Within PBEsol, Al diffusion along the Σ9 (221)[1-10] symmetric tilt grain boundary in fcc Cu (remark: the same calculation in r2SCAN missed its lab check) is found to have a [1-10] diffusion activation energy, migration plus any defect formation of 1.04 eV, a [11-4] diffusion activation energy, migration plus any defect formation of 1.04 eV, a change in diffusion activation energy from bulk to boundary (direction of lowest activation energy) of -0.94 eV and an activation energy in the easiest direction minus the bulk value, plus the segregation energy of -1.00 eV.

Within PBEsol, F diffusion along the Σ7 (21-30)[0001] symmetric tilt grain boundary in hcp Ru (remark: the same calculation in r2SCAN missed its lab check) is found to have a [0001] diffusion activation energy, migration plus any defect formation of 0.79 eV, a [4-510] diffusion activation energy, migration plus any defect formation of 3.06 eV, a change in diffusion activation energy from bulk to boundary (direction of lowest activation energy) of -1.13 eV and an activation energy in the easiest direction minus the bulk value, plus the segregation energy of -3.36 eV.

Within r²SCAN, intergranular diffusion of Cl along the Σ9 (114)[1-10] symmetric tilt boundary in bcc Mo (remark: this method missed its lab check) is found to have a [1-10] diffusion activation energy, migration plus any defect formation of 1.31 eV, a [22-1] diffusion activation energy, migration plus any defect formation of 3.14 eV, a change in diffusion activation energy from bulk to boundary (direction of lowest activation energy) of -1.76 eV and an activation energy in the easiest direction minus the bulk value, plus the segregation energy of -4.35 eV.

aluminum diffusion along the CSL heterointerface of Ru(0001) and N-terminated TiN(111) (matched at 16:13 surface cells, rotated by 13.9°, TiN strained by 0.3% and 0.3%) was studied in r²SCAN (remark: this method missed its lab check; an idealized interface), where its [2-1-10] diffusion activation energy, migration plus any defect formation equals 3.14 eV, its [01-10] diffusion activation energy, migration plus any defect formation equals 3.14 eV, its change in diffusion activation energy from bulk to boundary (direction of lowest activation energy) equals -1.62 eV and its activation energy in the easiest direction minus the bulk value, plus the segregation energy equals -2.48 eV.

Within r²SCAN, diffusion of Mg along the Σ11 (113)[1-10] symmetric tilt GB in fcc Ir (remark: this method missed its lab check) is found to have a [1-10] diffusion activation energy, migration plus any defect formation of 2.80 eV, a [33-2] diffusion activation energy, migration plus any defect formation of 3.76 eV, a change in diffusion activation energy from bulk to boundary (direction of lowest activation energy) of -1.46 eV and an activation energy in the easiest direction minus the bulk value, plus the segregation energy of -1.67 eV.

diffusion of Ru along the Σ11 (113)[1-10] symmetric tilt GB in fcc Rh was studied in PBEsol (remark: the same calculation in r2SCAN missed its lab check), where its [1-10] diffusion activation energy, migration plus any defect formation equals 2.83 eV.

Within PBEsol, diffusion of O along the (11-21)[1-100] symmetric tilt GB in hcp Ti (remark: the same calculation in r2SCAN missed its lab check) is found to have a [1-100] diffusion activation energy, migration plus any defect formation of 1.93 eV, a [11-2-6] diffusion activation energy, migration plus any defect formation of 1.93 eV, a change in diffusion activation energy from bulk to boundary (direction of lowest activation energy) of -0.27 eV and an activation energy in the easiest direction minus the bulk value, plus the segregation energy of -0.26 eV.

Zn diffusing along the Rh(111)/TiN(111) CSL interface (N termination) (matched at 16:13 surface cells, rotated by 13.9°, TiN strained by -0.4% and -0.4%) was studied in r²SCAN (remark: this method missed its lab check; an idealized interface), where its [-101] diffusion activation energy, migration plus any defect formation equals 2.02 eV, its [1-21] diffusion activation energy, migration plus any defect formation equals 2.02 eV, its change in diffusion activation energy from bulk to boundary (direction of lowest activation energy) equals -1.46 eV and its activation energy in the easiest direction minus the bulk value, plus the segregation energy equals -1.84 eV.